First-principles data

We ran r²SCAN on Ru (space group Fm-3m) (in compression along [111], other stresses relaxed) (remark: past the first instability in r2SCAN) and found that its length of the most stretched Ru–Ru bond at 6% compressive strain is 2.714 Å, its length of the most stretched Ru–Ru bond at 8% compressive strain is 2.732 Å, its length of the most stretched Ru–Ru bond at 10% compressive strain is 2.756 Å, its length of the most stretched Ru–Ru bond at 12% compressive strain is 2.784 Å, its length of the most stretched Ru–Ru bond at 14% compressive strain is 2.824 Å and its length of the most stretched Ru–Ru bond at 15% compressive strain is 2.850 Å.
When cubic RuSi (space group #221) (in biaxial tension in (100), equal strains in the plane, free along its normal) is calculated with r²SCAN (remark: past the first instability in r2SCAN), the Ru–Ru distance for the most elongated neighbor pair under 8% biaxial strain is 3.146 Å, the Ru–Ru distance for the most elongated neighbor pair under 10% biaxial strain is 3.204 Å, the Ru–Ru distance for the most elongated neighbor pair under 12% biaxial strain is 3.263 Å, the Ru–Ru distance for the most elongated neighbor pair under 14% biaxial strain is 3.321 Å and the Ru–Ru distance for the most elongated neighbor pair under 16% biaxial strain is 3.379 Å.